Relaxed structures from a DFT study of the gas-phase silylation MoCp2Cl2 + SiH4 → Mo(SiH3)CpCl2 + CpH

They can include metastable forms and fragments. Learned potentials proposed many of the starting structures.

A free molecule (5 C, 2 Cl, 8 H, 1 Mo and 1 Si atoms, triplet), relaxed in ωB97X-D3(BJ):
17
pbc="F F F"
Mo -0.379 -0.826 0.505
C -0.064 -0.031 -1.66
H 0.64 -0.525 -2.329
C 0.252 1.016 -0.739
H 1.205 1.538 -0.675
C -0.941 1.367 -0.035
H -1.02 2.121 0.748
C -1.971 0.508 -0.477
H -2.995 0.491 -0.104
C -1.426 -0.36 -1.485
H -1.967 -1.149 -2.009
Cl -0.927 -0.861 2.732
Cl 0.41 -2.968 0.278
Si 1.935 -0.179 1.202
H 1.97 1.212 1.736
H 2.393 -1.112 2.258
H 2.884 -0.243 0.055

A free molecule (5 C, 2 Cl, 8 H, 1 Mo and 1 Si atoms, singlet), relaxed in ωB97X-D3(BJ):
17
pbc="F F F"
Mo 0.561 -0.821 0.333
C -1.227 -1.372 -0.859
H -1.256 -2.327 -1.382
C -0.77 -0.135 -1.389
H -0.347 0.03 -2.379
C -0.894 0.855 -0.367
H -0.68 1.916 -0.479
C -1.457 0.241 0.782
H -1.619 0.728 1.743
C -1.643 -1.137 0.503
H -2.035 -1.884 1.193
Cl 1.219 -0.905 2.525
Cl 2.215 -1.885 -0.814
Si 1.764 1.338 0.167
H 1.76 1.915 -1.208
H 3.172 1.054 0.547
H 1.239 2.389 1.084

The products' complex (10 C, 2 Cl, 14 H, 1 Mo and 1 Si atoms, singlet), relaxed in ωB97X-D3(BJ):
28
pbc="F F F"
Mo 0.547 -0.436 0.063
C -0.273 -1.428 -1.693
H 0.443 -1.898 -2.363
C -0.894 -2.037 -0.56
H -0.688 -3.034 -0.18
C -1.719 -1.052 0.012
H -2.292 -1.237 0.922
C -2.101 -0.013 -1.021
H -2.989 -0.302 -1.618
C -0.796 -0.084 -1.794
H -0.672 0.454 -2.735
C 0.176 -0.675 2.274
H -0.278 -1.587 2.658
C 1.573 -0.413 2.206
H 2.36 -1.127 2.432
C 1.761 0.856 1.637
H 2.716 1.302 1.365
C 0.474 1.441 1.402
H 0.282 2.463 1.087
C -0.51 0.506 1.818
H -1.577 0.708 1.871
Cl 1.919 -2.476 0.16
Cl 2.416 0.125 -1.446
Si 0.637 1.803 -1.348
H -0.66 2.512 -1.049
H -2.284 0.983 -0.594
H 1.639 2.684 -0.693
H 0.79 1.961 -2.812
